LiCaZn4Ga2Al2 [C222] / PBEsol / density of states within about 0.4 eV of the Fermi level 0.359 states/eV per atom / highest zone-centre vibration of the computed cell 290.1 cm⁻¹
Al2CTe [I-42d] / r²SCAN / density 4.305 g/cm³ / mean distance to the nearest neighbour 2.176 Å / lattice constant a 5.453 Å / lattice constant c 10.04 Å / mean distance from the Te site to its 4 nearest neighbours 2.719 Å
ordered Ti2.5Hf0.5Sb [P-4m2] / PBEsol / shear modulus (Hill average) 29.41 GPa / Young's modulus (Hill average) 81.91 GPa / elastic constant C11 234.3 GPa / elastic constant C12 73.61 GPa / elastic constant C13 80.37 GPa / elastic constant C33 209.2 GPa
Zr2N2Se [P6_3/mmc], -1% isotropic strain within the (0001) plane / HISS / lowest optical phonon at the zone centre (negative if imaginary) 74.48 cm⁻¹
Pb3SnSeTe3 [P4/mmm], +3% isotropic strain within the (001) plane / optB88-vdW / lowest optical phonon at the zone centre (negative if imaginary) -70.59 cm⁻¹
AgLaRu2Ge2 [P4mm] / rev-vdW-DF2 / formation energy -0.41 eV/atom
Nb3Ni [Pm-3n] / LDA / density of states within about 0.2 eV of the Fermi level 1.152 states/eV per atom
Ge3Pb5 [P-43m] / MS2 (remark: doubtful: it includes the strain energy of another functional's geometry) / formation energy 0.30 eV/atom
Sr2YAuO6 [Fm-3m] / LDA / volume 13.5 Å³/atom
HfTa2 [P-6m2] / PBEsol / formation energy 0.25 eV/atom
Ti2NbSn [P4/mmm] / r²SCAN / resistivity times mean free path, ρλ (in the basal plane) 13.44 10⁻¹⁶ Ω m² / resistivity times mean free path, ρλ (along c) 13.85 10⁻¹⁶ Ω m²
ordered Ba0.5Sr0.5O2 [Cmmm], -1% isotropic strain within the (100) plane / r²SCAN / theoretical band gap 3.03 eV
Ca4BiTe2Cl [I4/mmm] / BLYP (remark: doubtful) / mean electronic relative permittivity 6.944 / long-wavelength refractive index (mean over directions) 2.635
Mg4Bi2AsPO12 [Amm2], 6 GPa / HSE06 / theoretical smallest direct gap 5.044 eV
ZrPt2Ag [P4/mmm] / mBEEF / density of states within about 0.2 eV of the Fermi level 0.261 states/eV per atom / mean Fermi velocity 7.163 10⁵ m/s
V2NbFe [Fm-3m] / SevenNet-0 (machine-learned potential) / lowest optical phonon at the zone centre (negative if imaginary) 107.8 cm⁻¹